Calculated properties

Q: What does HSE06+D3(BJ) give for C₁₀H₄Cl₅NO₂S in P1̄?
A: The theoretical E_g is 3.30 eV.

Q: What does MS1 give for Cu₄In₃Sn₃Sb₂ in R3m (remark: doubtful: it includes the strain energy of another functional's geometry)?
A: The formation energy is -0.03 eV atom⁻¹.